DFT results

tetragonal SnCoTi4 [P4/mcc, no. 124], (101) facet, 6.0 Å film | PET-OMat-S (machine-learned potential) | specific surface energy: 1.31 J/m2
tetragonal FeMo2Ta3 [P4/mmm, no. 123], (110) facet, 8.9 Å film | HISS (remark: doubtful: it includes the strain energy of another functional's geometry) | specific surface energy: 2.89 J/m2
NiAsS [Pca21], (010) surface, 16.8 Å film | MACE-MPA-0 (machine-learned potential) | specific surface energy: 0.66 J/m2
tetragonal Au2ScY2 [P4/mbm, no. 127], (100) facet, 11.9 Å film | r2SCAN+SOC (remark: doubtful: it includes the strain energy of another functional's geometry) | specific surface energy: 1.41 J/m2
tetragonal Ru4MoHf5 [P4/mmm, no. 123], (110) facet, 6.8 Å film | HSE06 (remark: doubtful: it includes the strain energy of another functional's geometry) | specific surface energy: 2.67 J/m2
orthorhombic IrZrP [Pnma, no. 62], (100) facet, 6.5 Å film | GAM (remark: doubtful: it includes the strain energy of another functional's geometry) | specific surface energy: 2.42 J/m2
orthorhombic Ga2Pd3Mg3 [Cmcm, no. 63], (001) facet, 13.1 Å film | HSE06 (remark: doubtful: it includes the strain energy of another functional's geometry) | specific surface energy: 0.99 J/m2
tetragonal CuRh2Mg3 [P4/mmm, no. 123], (101) facet, 11.9 Å film | PBEsol | specific surface energy: 1.76 J/m2
Ta2MnFe [P4/mmm], (110) surface, 8.6 Å film | MACE-MPA-0 (machine-learned potential) | specific surface energy: 2.31 J/m2
Ta5Pd [P4/mmm], (101) surface, 12.4 Å film | LDA (remark: doubtful: it includes the strain energy of another functional's geometry) | specific surface energy: 3.01 J/m2
Hf3TaRh2 [P4/mmm], (110) surface, 9.2 Å film | HSE06 (remark: doubtful: it includes the strain energy of another functional's geometry) | specific surface energy: 1.91 J/m2
rhombohedral Zn6NiIrBa2 [R-3m, no. 166], (11-20) facet, 9.9 Å film | PET-OMat-S (machine-learned potential) | specific surface energy: 0.76 J/m2